First-principles data

Mg2NiGa3 in Cmcm by HSE06 hybrid DFT (remark: doubtful: it includes the strain energy of another functional's geometry) → heat of formation -0.27 eV per atom
Zr5In in Cmmm by HSE06 hybrid DFT → density of states N(E) averaged over approximately EF ± 0.2 eV 0.940 states/eV per atom